Computed values

According to PET-OMat-S (machine-learned potential), YSc2InN4 (Cm) has a bulk elastic modulus of 167 GPa.